{"compound": "AlN:In,La (4.17 and 4.17 cat%, respectively), layered hexagonal structure with the layers fixed flat", "system": "fully relaxed, single Al₄₄In₂La₂N₄₈ SQS", "method": "r2SCAN", "remark": "not checked against measurements", "cell parameter a [Å]": 3.349, "c-axis lattice parameter [Å]": 4.294}
{"compound": "wet step in which water, helped by H₃PO₄, hydrolyses the Si-O bond of Si(OH)₃-OSi(CH₃)₃ (silylated oxide or low-k film cluster model) in aqueous solution", "system": "extra explicit waters: 3, etchant: 1 M, mechanism: associative", "method": "r2SCAN-D4/SMD//B3LYP-D4", "remark": "this method missed its lab check", "Gibbs free energy barrier at 25 °C (largest rise from the reactants or any preceding minimum) [kJ mol⁻¹]": 76.3, "log10 of the pseudo-first-order Eyring rate constant per bond in s⁻¹ at 25 °C and 1 mol/L etchant": -0.6}
{"compound": "ordered Ga₀.₇₅Al₀.₂₅P", "space_group": "P4̄3m, No. 215", "system": "Y_{Ga}, ordered phase of the alloy", "method": "DD-RSH-CAM", "Y–P nearest-neighbour bond length for charge 0 [Å]": 2.63, "displacement of Y from the lattice site in charge state 0 [Å]": 0.04}
{"compound": "GaN", "system": "nearest-neighbor Vac_{Ga}–Zn_{Ga} pair, total magnetic moment 2 μB for q = 0 and 3 μB for q = -1, metastable configuration at q = 0", "method": "HSE06", "remark": "the same atoms are lower as another defect; may be a broken-symmetry spin state; the spin is unsure; the carrier changes its orbital on the way; such barriers missed their lab check, and real ones can be far lower", "nonradiative hole capture barrier in the Marcus approximation, charge state -1 before capture [eV]": 0.20}